Task: estimate the r²SCAN result for Zr migration by the vacancy mechanism in TiSi in Pnma (on Ti's site, paired with a vacancy of Ti, axes b < c < a) (remark: not checked against measurements; activation energies built on it missed their lab check).
Answer: diffusion barrier along [010] 3.47 eV, upper-bound activation energy for migration in three dimensions 3.99 eV and highest saddle-point energy for solute jumps, relative to the most stable solute–vacancy pair 3.18 eV

Q: What does transition-state theory on PBEsol with r2SCAN+rVV10's prefactor give for a single Cr atom adsorbed at the B step edge (triangular microfacet) of Cu(111) (remark: the same calculation in r2SCAN+rVV10 missed its lab check on barriers; the prefactor is assumed, and may be tenfold off)?
A: The single-path rate of adatom descent at the step via atomic exchange at 25 °C is 2.1e+08 s⁻¹, the single-path rate of adatom descent at the step via atomic exchange at 100 °C is 1.2e+09 s⁻¹, the single-path rate of adatom descent at the step via atomic exchange at 250 °C is 9.6e+09 s⁻¹ and the single-path rate of adatom descent at the step via atomic exchange at 400 °C is 3e+10 s⁻¹.

Task: estimate the r2SCAN on r2SCAN+rVV10 geometries result for a surface Ti atom (bonded to 5 N, and to Cl of the adsorbate; 0.1 Å below the adsorbate-free surface's top heavy atom; one of 3 alike) beside intact adsorbed SiMeCl3 on bare TiN(100) (coverage 0.86 per nm²) (remark: at best metastable, as a reacted form is lower).
Answer: ground-state Bader charge of Ti 1.83 e and Ti Bader charge (core-hole state, incl. hole charge) 1.45 e

Task: estimate the HSE result for Mg/Mo co-substituted Pca2₁ HfO2 (Mg on 6.25% of cation sites, Mo on 6.25% of cation sites) (stress-free, one quasi-random Hf28Mg2Mo2O64 cell) (remark: not checked against measurements).
Answer: calculated band gap (counting any defect levels) 3.37 eV

Task: estimate the HSE result for C on Si's site near the interface of SiO2 on the polar faces of 4H-SiC (model 3) (1.6 Å into the 4H-SiC from interface 2, the C face, (000-1), of 4H-SiC against SiO2, at a site bonded to 4 C) (remark: one site in one model; a metastable level; this method missed its lab check).
Answer: (+1/0) charge transition level above the a-SiO2 VBM 2.80 eV and thermodynamic transition level (+1/0), energy below the conduction band minimum of amorphous SiO2 4.67 eV

Q: What does PBEsol ΔSCF on r2SCAN+rVV10 geometries give for a Si atom (in BrSi; bonded to Br, and to 4 Mo of the surface) of reacted SiBr4 (split into BrSi (on Mo) and 3 × Br (on Mo)) on clean Mo(110) (coverage 0.89 per nm²) (remark: not checked against measurements; other products may be lower)?
A: The Si 2p3/2 BE shift from Si with 4 bonded Br neighbors in SiBr4 vapor (WF of the adsorbate-free surface added) is -5.49 eV.

Task: estimate the LC-ωPBE-D3(BJ)/SMD//B3LYP-D4 result for Si-H cleavage, SiH2(GeH3)-H cluster for SiGe, acid hydrolysis with H3O⁺, aqueous (3 further explicit waters, etchant at 1 mol/L, direct path with no adduct) (remark: this method missed its lab check; the change with temperature is unreliable; probably too high, as the hydronium must stay beside the bond).
Answer: log10(k_Eyring/s⁻¹) per bond at 80 °C with 1 mol/L etchant -8.3 and log10(k_Eyring/s⁻¹) per bond at 160 °C with 1 mol/L etchant -6.0

Q: What does r²SCAN give for an In atom (bonded to 5 O; 2.54 Å from the defect) at interstitial H (charge +1; as a hydroxyl; nearest metals In at 2.5 Å, In at 2.6 Å, Zn at 2.7 Å, In at 2.8 Å and Zn at 2.9 Å) in a-InZnO (In:Zn = 2:1) (remark: such values missed their lab check, which had only other elements; a learned potential made the glass)?
A: The C_Q (e²qQ/h) of ¹¹⁵In is -50 MHz and the quadrupolar asymmetry parameter ηQ is 0.22.

Task: estimate the CCSD(T)//ωB97X-D3(BJ) result for the gas-phase dissociative ionization e⁻ + HiPr-fmd → CH3CHNCHNHCH(CH3)2 + CH3⁺ + 2 e⁻ (parent molecule: N,N'-diisopropylformamidine).
Answer: thermochemical threshold at 0 K 13.14 eV

Task: estimate the rev-vdW-DF2 result for an ordered monolayer of the alcohol C4H10O (R-OH → RO* + H*, R = butyl, H* on a surface anion) on pristine AlN(10-10) (2.59 molecules per nm², 2 per cell) (remark: this kind of calculation missed its lab check; such changes were mostly too negative).
Answer: vacuum level shift ΔE_vac on coating, excluding band bending -1.14 eV

Q: What does r2SCAN ΔSCF give for an O atom (neighbours Ga at 1.83 Å (which has 4 O), Ga at 1.87 Å (4 O), Zn at 2.03 Å (4 O)) in amorphous Ga-Zn oxide (Ga:Zn = 1:2) (defect-free, quenched sample 6) (remark: not checked against measurements; a learned potential made the glass)?
A: The XPS chemical shift ΔEb of the O 1s level relative to its mean in the defect-free film is 0.57 eV.

Q: What does HSE06 on r2SCAN+rVV10 geometries give for an α-In2Se3-type monolayer of Ga2SSe2 (Se-Ga-S-Ga-Se from the bottom) (relaxed from a polar start, fourfold metal below and sixfold above) (remark: not checked against measurements)?
A: The calculated band gap is 2.24 eV.

Task: estimate the r²SCAN result for CSi in F-43m, cubic (in shear on (110) along [1-10], other stresses relaxed).
Answer: min. Si-C distance at max. stress (neighbors defined at zero strain) 1.91 Å and max. Si-C interatomic distance at max. stress (zero-strain neighbor list) 1.96 Å

Q: What does r²SCAN give for interstitial O at the coincident interface between NiSi2(111) with Si termination and TiN(111) with N termination (one solute atom per 0.88 nm², matched at 7:12 surface cells, rotated by 10.9°, TiN strained by -2.8% and -2.8%) (remark: not checked against measurements; an idealized interface, with no sites tried inside the TiN; the fracture surfaces are metastable; the conductor would break within itself first)?
A: The surface segregation energy of an interstitial solute from bulk NiSi2 onto the NiSi2 fracture surface (< 0 when bound) is -2.95 eV.

Task: estimate the r2SCAN+rVV10 result for the reaction Al-O + NH3 → Al-NH2 + H-O of one molecule with one Al-O bond in amorphous phase of Al2SiO5 (mean over 2 typical bonds) (remark: this method missed its lab check on reaction energies; a learned potential made the glass; the search is unsure in glasses with a metal; at some sites the attacked bond doesn't fully break).
Answer: reaction energy relative to the gas-phase molecule and the pristine glass (negative = exothermic) 1.89 eV

Q: What does RPBE//rev-vdW-DF2 give for the reaction Ru(cymene)(chd)* → Ru(chd)* + cymene* on Ru(0001) precovered with 5.0 H per nm² (1.59 nm² cell, chd: 1,3-cyclohexadiene, cymene: p-cymene) (remark: the search may have missed a lower arrangement of the layer; DFT didn't follow the whole path; the reactant is unbound in this method, so this means little)?
A: The forward activation barrier from the adsorbed reactant is 1.02 eV.